DFT results

| Compound | Case | Theory | Remark | Result |
|---|---|---|---|---|
| 4H-SiC | complex of a vanadium dopant on a Si site and a Si monovacancy, hk configuration on Si sites, total magnetic moment 1 μ_B for q = 0 and 2 μ_B for q = -1 | r2SCAN + one-dimensional multiphonon theory with HSE06 coupling | the same atoms are lower as another defect; the spin is unsure; may be a broken-symmetry spin state; other routes probably dominate; such values missed their lab check badly, and real capture can be far faster | direct multiphonon capture cross-section at 300 K (electron capture at charge 0) 3.4e-24 cm²; direct multiphonon capture cross-section at 300 K (hole capture at charge -1) 2e-18 cm² |
| wurtzite AlN | Re_Al, total magnetic moment 4 μB for q = 0 and 5 μB for q = -1, metastable configuration at q = 0 | HISS + one-dimensional multiphonon theory with HSE06 coupling | such values missed their lab check badly, and real capture can be far faster | direct multiphonon capture cross-section at 300 K (electron capture at charge 0) 4.9e-18 cm² |
| c-Si | Te_Si-C_i pair, N↑ − N↓ equivalent to 0 μB at q = +2 and 1 μB at q = +1 | HISS + one-dimensional multiphonon theory with HSE06 coupling | the carrier changes its orbital on the way; such values missed their lab check badly, and real capture can be far faster | direct multiphonon capture cross-section at 300 K (hole capture at charge +1) 6e-20 cm² |